| formula | symmetry | system | theory | calculated band gap [eV] | expt. |
|---|---|---|---|---|---|
| ZnO | F-43m | +1.12% shear strain between [001] and [110] | HSE06 | 2.21 | unstrained ZnO (zinc blende, F-43m): band gap 3.27 eV |
| tetragonal ScTi2RuN | I4/mcm | - | r2SCAN | 0.00 | - |